Q: What does DFT (r2SCAN) give for Pb2BrCl3 (Pmc21)?
A: The electronic contribution to the dielectric constant from r2SCAN is 5.05.